crystal  system  functional  remark  log10 of the reverse rate constant in s⁻¹ (400 °C)
unpassivated a-HfO2 slab without adsorbates  reaction [C2H6N]* + MoO2Cl2 → Cl* + [C2H6N]MoO2Cl at a full inhibitor layer of (dimethylamino)trimethylsilane (bound by SiMe3(NMe2) → SiC3H9* + C2H6N*; 0.8 per nm²), 10 Pa gas pressure, 1.19 nm² cell  transition-state theory on optB88-vdW//r²SCAN+rVV10  not checked against measurements; from a constrained structure, not a true saddle; in the adsorbed product the ligand only bridges to the surface; one patch of a glass that a learned potential made; with estimated vibrations  9.9
clean Cu(111)  reaction MoCl5 → MoCl4* + Cl* at a full inhibitor layer of pyridine (bound by pyridine → C5H4N* + ½ H2; 4.7 per nm²), 10 Pa gas pressure, 1.48 nm² cell  transition-state theory on optB88-vdW//r²SCAN+rVV10  not checked against measurements; a product has no bond to the surface, and might desorb; each molecule is taken to wait as the bound ion; from a constrained structure, not a true saddle; the inhibitors move aside, over an unknown barrier; the top may be a constrained point on the way into the layer; with estimated vibrations  7.4